Mg₂Zn₃STe₄ (R3m), (11-20) biaxial strain, ε = +0.5% by DFT-PBEsol (remark: doubtful) => static dielectric constant 10.1
lithium tantalum telluride (Li₃TaTe₄) (P-43m) by DFT-PBEsol => static dielectric constant 5.2
CrCu₃Te₂Se₂ (Cmm2) by DFT-PBEsol => density of electronic states g(E) within roughly 0.4 eV on either side of the Fermi level 0.372 states/eV per atom, spin polarization near EF 84.66 %, isotropic shear modulus μ (Hill approximation) 17.32 GPa, E_VRH 44.68 GPa, maximum zone-centre vibrational frequency of the computational cell 316.0 cm⁻¹, largest local spin magnetic moment μ_spin 1.353 μ_B
indium oxide (In₂O₃) (C2/m), fixed Sc₂O₃ cell by DFT-PBEsol => calculated E_gap 1.28 eV [experiment: unstrained In2O3 (cubic, Ia-3): band gap = 2.8 eV]
scandium aluminum gallium nitride (Sc₂AlGaN₄) (C2/m) by DFT-PBEsol => lowest optical phonon frequency at Γ (imaginary shown as negative) 146.4 cm⁻¹, ⟨ε∞⟩ 8.452, static refractive index n(0) averaged over directions 2.907
titanium niobium boride (TiNb₃B₄) (Cm) by SevenNet-l3i5 (machine-learned potential) => aggregate shear-wave velocity VS 4.498 km s⁻¹, Debye temperature from elastic constants 661.9 K
tantalum molybdenum silicide (Ta₂MoSi₆) (C222) by DFT (r2SCAN) => λep 0.311, average distance an electron travels between collisions at 300 K 8.162 nm
Sc2CoAg (P4/mmm), at 6 GPa by DFT (LDA) => atomic volume 15.5 Å^3/atom
ordered Ga₀.₅Al₀.₅P (P-4m2), 6 GPa by PET-MAD-S 1.6 (machine-learned potential) => atomic volume 19.1 Å^3/atom
copper zinc gallium telluride (CuZn₂GaTe₄) (I-42m), (100) biaxial strain, ε = -0.8% by hybrid DFT (HSE06) => lowest optical phonon frequency at Γ (imaginary shown as negative) 56.92 cm⁻¹
HgSnSbBi (R3m) by DFT-PBEsol => c13 31.32 GPa, c33 51.49 GPa, c44 10.06 GPa, ν (Hill average) 0.399, vL (polycrystal) 2.636 km s⁻¹, aggregate shear-wave velocity VS 1.082 km s⁻¹
Li₂RuIn intermetallic (F-43m) by AM05 => atomic volume 15.0 Å^3/atom